{"compound": "La3BeVS7", "space_group": "P63", "system": "(11-20)-oriented surface, La-terminated, with LaS2 beneath, from the bulk band edges", "method": "HSE06", "E_vac − E_CBM [eV]": 3.2}
{"compound": "Cs3NpO4(OH)2·3H2O", "space_group": "C2/c", "system": "(111) surface, ending in H (out of OH) over O (out of OH), H (out of OH), CsH, H, O (out of OH) and OH, from the bulk band edges", "method": "HSE06", "E_vac − E_CBM [eV]": 2.0}